Task: estimate the r2SCAN result for triclinic GaCu2SrF8 in P-1.
Answer: Ga–F nearest-neighbor distance 1.89 angstrom, Cu–F nearest-neighbor distance 1.92 angstrom and Sr–F nearest-neighbor distance 2.38 angstrom

Task: estimate the r2SCAN+U result for trigonal USrKCl6 in P-31c.
Answer: theoretical minimum vertical gap between the valence and conduction bands 2.58 eV and theoretical band gap with SOC 2.34 eV